According to DFT (r2SCAN), MgHf2Au3 in P4/mmm (remark: without LO-TO splitting) has a top zone-centre optical mode of 229 cm-1.
At the AM05 level, inverse Heusler Fe2CoGa shows a magnetization M of 1.24 Bohr magnetons per atom. As measured, Fe2CoGa (L2_1, Fm-3m) has a saturation moment per atom of 1.27 μB.
According to DFT (r2SCAN), wurtzite BSb has a D_calc of 6.105 g/cc, an average nearest-neighbor distance of 2.267 Å, a cell length a of 3.694 Å, a unit-cell edge length c of 6.101 Å and an average distance from the B site to its 4 nearest neighbors of 2.271 Å.
According to DFT (r2SCAN), CdLuAlSe3Te in P1 has an average electron effective mass of 0.24 m_0.
At the DFT-PBEsol level, PtS in P42/mmc (-3% biaxial strain in the (100) plane) shows a calculated minimum direct band gap of 0.547 eV. As measured, unstrained PtS (P42/mmc) has an optical gap of 0.8 eV (298 K).
According to DFT (LDA), TaCo2B2 in I4/mmm, tetragonal (biaxially strained by -0.75% in the (110) plane) has a calculated band gap of 0.00 eV.
According to DFT-PBEsol, ordered Mg0.5Zn0.5O in P63mc, hexagonal (pressure: 9 GPa) (remark: without LO-TO splitting) has a top zone-centre optical mode of 676 cm-1.
At the PET-MAD-S 1.6+D3(BJ) (machine-learned potential) level, Sc3Al2GaN6 in P3m1 shows a frequency of the lowest Γ-point optical mode (negative values denote imaginary frequencies) of 78.85 cm-1.
At the DFT-PBEsol level, GaAl6P4As3 in R3m (+1% biaxial strain in the (11-20) plane) (remark: without LO-TO splitting) shows a top zone-centre optical mode of 452 cm-1.
According to MVS, GaAl2P2Sb in Imm2, orthorhombic (cell parameters taken from GaAl2P2As) has a calculated minimum direct band gap of 1.394 eV.
According to hybrid DFT (HSE06), CaGeTe2 in R-3m, rhombohedral (pressure: 2 GPa) has a calculated band gap of 2.09 eV.
According to hybrid DFT (HSE06), Sc4SbTe4 in C2/m, monoclinic has a formation energy per atom of -1.38 eV per atom.
At the DFT-PBEsol level, Y4ZrSc3P4 in C2/m, monoclinic shows a polycrystalline longitudinal sound velocity of 6.058 km/s, a transverse acoustic velocity vT in polycrystalline form of 3.592 km/s and an elastic Debye temperature θD of 435.8 K.
According to HISS, PtNiGe2Si2 in R-3m (+1.2% uniaxial strain along [0001]) has a near-Fermi-level density of states (DOS, window half-width ≈ 0.2 eV) of 0.249 states/eV per atom, an E(ε) − E(0) of 0.903 meV/atom and a uniaxial tensile stress (negative in compression) of 1.274 GPa.
According to TM, Mg2ZnO3 in I4/mmm (+0.8% uniaxial strain along [001]) has an E(ε) − E(0) of 0.388 meV/atom and a uniaxial tensile stress (negative in compression) of 1.832 GPa.
According to rVV10, VMoSe3Te in P3m1, trigonal has a mean atomic volume of 22.4 Å³ per atom.
At the BEEF-vdW level, Ta2PtPd in Cmmm, orthorhombic shows a bulk modulus K of 218 GPa.
According to DFT-PBEsol, LaSn2 in I41/amd, tetragonal has a mean atomic volume of 29.8 Å³ per atom.
According to hybrid DFT (HSE06), In in I4/mmm, tetragonal has an avg. Fermi velocity vF of 17.64 10⁵ m/s.
At the DFT-PBEsol level, CoSe2 in Pnnm, orthorhombic (cell parameters taken from CoTe2) shows a calculated band gap of 0.00 eV. Measurements on unstrained CoSe2 (phase not stated) find a band gap of 0 eV (a metal, no gap).
At the MS1 level, Pd3Au in I4/mmm, tetragonal (pressure: 2 GPa) shows a mean atomic volume of 15.0 Å³ per atom.
According to HSE06+D3(BJ), As2OSeS in P1, triclinic (biaxially strained by -0.8% in the (010) plane) has a calculated minimum direct band gap of 1.491 eV, an E(ε) − E(0) of 0.348 meV/atom and an average in-plane normal stress (+ tensile, − compressive) of -0.359 GPa.
At the MACE-MPA-0 (machine-learned potential) level, MgAg2TiS4 in I-4, tetragonal shows a c44 of 20.45 GPa, a Poisson's ratio (Hill) of 0.364, a polycrystalline longitudinal sound velocity of 4.281 km/s, a transverse acoustic velocity vT in polycrystalline form of 1.976 km/s and an elastic Debye temperature θD of 231.3 K.
At the PET-OMAD-S (machine-learned potential) level, AuInTeSe in P1, triclinic shows a mean atomic volume of 27.6 Å³ per atom.
According to MN15, CsSrH2F in P4/mmm (+2% biaxial strain in the (001) plane) has a calculated band gap of 5.15 eV.
At the DFT-PBEsol level, K2Cu2SeTe in P-6m2, hexagonal shows a mean atomic volume of 25.9 Å³ per atom.
According to HISS+SOC, PtGeTe in Pmn21, orthorhombic has a calculated band gap of 0.00 eV.
At the DFT-PBEsol level, Sn2Si2CGe3 in Pmm2 shows a formation energy per atom of 0.34 eV per atom.
At the DFT (LDA) level, BaY2Si6 in R-3m, rhombohedral shows a formation energy per atom of -0.48 eV per atom.
According to DFT (LDA), Ga2AlN2As in P3m1, trigonal (pressure: 2 GPa) has a near-Fermi-level density of states (DOS, window half-width ≈ 0.4 eV) of 0.138 states/eV per atom.
According to SevenNet-0 (machine-learned potential), In2Al3As3P2 in Imm2, orthorhombic has a frequency of the lowest Γ-point optical mode (negative values denote imaginary frequencies) of 54.45 cm-1.
At the hybrid DFT (HSE06) level, Fr2KSbH2F4 in I4/mmm, tetragonal shows an elastic Debye temperature θD of 188.4 K.